We ran r2SCAN meta-GGA on CsV4S8 (C2, no. 5) and found that its K0 is 24 GPa.
We ran r2SCAN+rVV10 on the (130) face of Nb3As (P42/n, no. 86) and found that its E_vac − EF is 3.8 eV.
When the (101) face of Cu4ZrTe4 (I-42m, no. 121) is calculated with r2SCAN meta-GGA, the specific surface energy is 0.4 J/m².
We ran r2SCAN meta-GGA on ZrFe2P2 (I4/mmm, no. 139) (remark: the magnetic order is undecided) and found that its largest site-resolved magnetic moment is 0.24 Bohr magnetons, its volume magnetization μ0M is 0.00 T, its Fermi-level spin polarization magnitude is 0.00 % and its energetic preference for ferromagnetism over the lowest-lying alternative ordering is 0.0 meV per magnetic atom.
When ZrCd7Sn8Sb8As8 (P1, no. 1) is calculated with r2SCAN+rVV10, the shear modulus is 20 GPa and the Young's modulus of elasticity is 52 GPa.
We ran r2SCANh on SrCd11Zn4S16 (I-42m, no. 121) and found that its E_form is -0.9 eV per atom.
When NiRhBi2 (P-3m1, no. 164) is calculated with r2SCAN meta-GGA, the mass density is 11.93 g/cm³, the decomposition energy (negative if stable) is 83 meV/atom, the E_coh is 3.75 eV per atom and the DOS at the Fermi level is 0.58 per eV per atom.
When the (100) face of Cs2PbBi2 (C2/m, no. 12) is calculated with r2SCAN+rVV10, the specific surface energy is 0.3 J/m².